## Cu6PNbS8 (P-4m2)
DFT (PBEsol) results
formation energy per atom: -0.38 eV atom⁻¹